DFT results

Formula, Symmetry, Case, Method, Remark, Substitution energy [eV]
Mg2Pt6B, Fm-3m, "Ca substituting for Mg, 1 in 8", optPBE-vdW, doubtful: it includes the strain energy of another functional's geometry, -0.5
Hf₂GeSb, R3m, "bismuth replacing antimony (BiSb), 1 in 13", DFT (PBEsol), -, 0.7
scandium niobium germanide (Sc₂Nb₃Ge₃), Amm2, "arsenic replacing germanium (AsGe) (site 2 of 4), 1 in 12", r2SCAN meta-GGA, -, -0.5
cubic Y₂O₃, Ia3̄, "ruthenium replacing yttrium (RuY) (site 1 of 2), 1 in 16", LAK, doubtful: it includes the strain energy of another functional's geometry, 8.0
AgCu2PS4, Pmn21, "Ca substituting for Ag, 1 in 4", r2SCAN meta-GGA, -, -2.3
Ag3PSe4, Pmn21, "Te substituting for P, 1 in 4", optPBE-vdW, doubtful: it includes the strain energy of another functional's geometry, 0.9
Cu₃TaSe₂Te₂, Cmm2, "zinc replacing copper (ZnCu) (site 2 of 2), 1 in 12", r2SCAN meta-GGA, -, 0.9
Sc₂Se₂Te, Immm, "bismuth replacing tellurium (BiTe), 1 in 9", PET-OMat-S (machine-learned potential), -, 1.9
rhodium palladium telluride (RhPd₃Te₆), R3, "nickel replacing palladium (NiPd) (site 2 of 3), 1 in 12", r2SCAN meta-GGA, doubtful: it includes the strain energy of another functional's geometry, 0.4
Pb₄Sn₂STe₅, P3m1, "bismuth replacing tellurium (BiTe) (site 3 of 5), 1 in 20", rev-vdW-DF2, doubtful: it includes the strain energy of another functional's geometry, 1.2
Hg₃AsS₄Br, P6₃mc, "gold replacing mercury (AuHg), 1 in 12", MACE-MPA-0 (machine-learned potential), -, 0.6
La-Co-Al compound LaCoAl₆, P4/mmm, "zinc replacing aluminum (ZnAl) (5-fold site), 1 in 24", PET-OMAD-S (machine-learned potential), -, -0.3